Computed values

crystal; space group; system; theory; remark; yttrium–nitrogen distance for the 3 closest nitrogen neighbors [Å]; Y–N stretching force constant for the 3 nearest N neighbors [eV/Å²]; Y–N distance (4th nearest N atom) [Å]; Y–N stretching force constant for the 4th nearest N atom [eV/Å²]
2H-AlN; -; Y_Al center, neutral charge state; r2SCAN meta-GGA; -; 2.15; 11.6; 2.20; 9.1
wurtzite GaN; P63mc; Y on Ga's site, neutral; HSE06 hybrid DFT; from a small supercell, whose images affect the defect strongly; 2.16; 11.5; 2.19; 9.6